When the 121Sb Mössbauer spectrum of Co₃Sb₅As (space group P2/m) is calculated with r2SCAN, the mean isomer shift against InSb is -0.39 mm/s.
We ran r2SCAN on the 121Sb Mössbauer spectrum of CuRhSrSb₂ (space group P4/nmm) and found that its mean isomer shift against InSb is 0.46 mm/s.
We ran r²SCAN+rVV10 on the 121Sb Mössbauer spectrum of BiSc₄Sb₃ (space group I4/mmm) and found that its mean isomer shift against InSb is 1.32 mm/s.
We ran r2SCAN on the 121Sb Mössbauer spectrum of Pd₄Sr₂Sb₃As (space group P-4m2) and found that its mean isomer shift against InSb is 0.78 mm/s.
We ran r2SCAN on the 121Sb Mössbauer spectrum of Mn₃Co₃Sb₂O₁₆ (space group P1) and found that its mean isomer shift against InSb is 7.06 mm/s.
When the 121Sb Mössbauer spectrum of Sn₅Sb₄Te (space group Immm) is calculated with r²SCAN+rVV10, the mean isomer shift against InSb is -1.23 mm/s.
We ran r²SCAN+rVV10 on the 121Sb Mössbauer spectrum of SnInSb (space group Cm) and found that its mean isomer shift against InSb is -1.74 mm/s.
We ran r²SCAN+rVV10 on the 121Sb Mössbauer spectrum of Cd₂Sb₃I (space group C2/c) and found that its mean isomer shift against InSb is -0.67 mm/s.
We ran r²SCAN+rVV10 on the 121Sb Mössbauer spectrum of SnK₅Sb₃ (space group P2₁/c) and found that its mean isomer shift against InSb is 0.39 mm/s.
We ran r2SCAN on the 121Sb Mössbauer spectrum of RuSbTe (space group P21) and found that its mean isomer shift against InSb is -0.23 mm/s.
When the 121Sb Mössbauer spectrum of Pt₄NiBa₂Sb₃ (space group P-4m2) is calculated with r2SCAN, the mean isomer shift against InSb is 1.27 mm/s.
We ran r²SCAN+rVV10 on the 121Sb Mössbauer spectrum of BaCaMgSb2 (space group Cmc21) and found that its mean isomer shift against InSb is 1.35 mm/s.
We ran r²SCAN+rVV10 on the 121Sb Mössbauer spectrum of Sr₈Sb₄OF₂ (space group I4/mmm) and found that its mean isomer shift against InSb is 1.68 mm/s.
When the 121Sb Mössbauer spectrum of Pd₃NiCa₂Sb₄ (space group P-4m2) is calculated with r2SCAN, the mean isomer shift against InSb is 0.40 mm/s.
We ran r²SCAN+rVV10 on the 121Sb Mössbauer spectrum of ordered YSb₀.₈P₀.₂ (space group I4/mmm) and found that its mean isomer shift against InSb is 1.43 mm/s.
We ran r2SCAN on the 121Sb Mössbauer spectrum of FePd3Sb8 (space group R-3) and found that its mean isomer shift against InSb is -1.08 mm/s.
We ran r2SCAN on the 121Sb Mössbauer spectrum of Mg2CuAuSb2 (space group Pm) and found that its mean isomer shift against InSb is 0.94 mm/s.
When the 121Sb Mössbauer spectrum of Pd₃NbMg₂Sb₃ (space group Cc) is calculated with r2SCAN, the mean isomer shift against InSb is 1.81 mm/s.
We ran r2SCAN on the 121Sb Mössbauer spectrum of NiZr₃Sb₇ (space group Pnma) and found that its mean isomer shift against InSb is -0.14 mm/s.
We ran r2SCAN on the 121Sb Mössbauer spectrum of Sb₄O₇ (space group P-1) and found that its mean isomer shift against InSb is -1.79 mm/s.
We ran r²SCAN+rVV10 on the 121Sb Mössbauer spectrum of AgCa₂Sb₂ (space group C2/m) and found that its mean isomer shift against InSb is 0.49 mm/s.
When the 121Sb Mössbauer spectrum of Ni₃TaMg₂Sb₃ (space group Cc) is calculated with r2SCAN, the mean isomer shift against InSb is 2.51 mm/s.
When the 121Sb Mössbauer spectrum of La₂Sb₅ (space group P2₁/m) is calculated with r²SCAN+rVV10, the mean isomer shift against InSb is -0.91 mm/s.
We ran r2SCAN on the 121Sb Mössbauer spectrum of NiCeSb₂ (space group P2₁/m) and found that its mean isomer shift against InSb is 0.18 mm/s.
When the 121Sb Mössbauer spectrum of SnPd₄Ba₂Sb₃ (space group P-4m2) is calculated with r2SCAN, the mean isomer shift against InSb is 0.65 mm/s.
When the 121Sb Mössbauer spectrum of Tl₂Cd₃Sb₃ (space group C2/m) is calculated with r²SCAN+rVV10, the mean isomer shift against InSb is -0.16 mm/s.
When the 121Sb Mössbauer spectrum of ZrHf₃Sb₂P₂ (space group P3m1) is calculated with r2SCAN, the mean isomer shift against InSb is 1.52 mm/s.
We ran r2SCAN on the 121Sb Mössbauer spectrum of CsSbF₄ (space group Pbam) and found that its mean isomer shift against InSb is -5.37 mm/s.
We ran r2SCAN on the 121Sb Mössbauer spectrum of KSb₃O₅ (space group P2₁/c) and found that its mean isomer shift against InSb is -2.64 mm/s.
When the 121Sb Mössbauer spectrum of LaSb₃O₉ (space group Cmcm) is calculated with r2SCAN, the mean isomer shift against InSb is 8.41 mm/s.
We ran r²SCAN+rVV10 on the 121Sb Mössbauer spectrum of Sb₂S (space group P-3m1) and found that its mean isomer shift against InSb is -4.41 mm/s.
When the 121Sb Mössbauer spectrum of Pd8Sb3 (space group R-3c) is calculated with r2SCAN, the mean isomer shift against InSb is 1.95 mm/s.